interstitial H near the interface of nitrided SiO2 on 4H-SiC(11-20), 5.5 Å from interface 1 in a-SiO<sub>2</sub>, bonded to 1 O for q = +1 and to 1 Si for q = -1
functional: TASK
remark: one site in one model; a metastable level in HSE06; its depth differs with its charge; the same calculation in HSE06 missed its lab check
+1/0 trap level above the valence band edge of 4H-SiC: 1.85 eV
0/-1 trap level above the valence band edge of 4H-SiC: 1.07 eV